First-principles data

According to DFT (r2SCAN), lanthanum sesquioxide (La2O3) [I-43d, no. 220] has a calculated band gap of 2.15 eV. Experimentally, La2O3 (P-3m1) has a band gap of 5.4 eV. According to DFT (r2SCAN), Ni2Pd3Cu [P4mm] has a bulk modulus of 188 GPa. At the DFT (r2SCAN) level, TaGa2Ge2 [Pmma, no. 51] shows a formation energy of -0.09 eV/atom. At the r²SCAN+U level, CrV3O6 [P1, no. 1] shows a bulk modulus of 223 GPa.